Computed values

## CuMnO₄V in #63, start: r²SCAN
spin-polarised G0W0 from r2SCAN (with r2SCAN+U's spin-orbit coupling added) results
G0W0 quasiparticle band gap including spin-orbit coupling (r2SCAN starting point): 2.13 eV
CBM spin splitting (G0W0+SOC, r²SCAN starting point): 0.00 eV
spin-orbit-corrected offset of the lowest empty d level above E_C in single-shot GW starting from r2SCAN: 0.00 eV

## Ge₂Te₂Y₅ in #64
r2SCAN+rVV10 results
remark: the magnetic order is undecided
maximum on-site magnetic moment: 0.09 Bohr magnetons
J_s: 0.03 T
unsigned degree of spin polarisation at E_F: 5 %

## YSbSe3 in P21/m
r2SCAN+rVV10 results
volume: 28.4 Å³ per atom

## Ca3ZnO in Imma
r2SCAN results
magnetic moment per atom: 0.00 μB/atom

## MgTe₂Zn in #115
strained cells' stresses (r2SCAN) results
longitudinal modulus M passed to AMSET: 67 GPa

## Ba4LaO5 in I4/m, (101) surface
r2SCAN results
vacuum work function: 2.34 eV

## N₃Y₄ in #166
r2SCAN results
E_f: -1.66 eV atom⁻¹

## Ga₂InN₃ in #36
MPB, on r2SCAN with the gap of HSE06 results
min. pitch of two adjacent waveguides operating at 1550 nm: 1795 nm

## Ba₃InO in #74
r2SCAN results
E_f: -1.40 eV atom⁻¹

## As₄Ca₂Si₂Sr in #15
HSE06 results
calculated lowest direct bandgap: 1.50 eV

## S₃SbSc in #11
r2SCAN+D4 results
shear elastic modulus: 19 GPa
E: 47 GPa

## AgCdCr₄Se₈ in #216
r2SCAN results
magnetic moment per atom: 0.80 μB/atom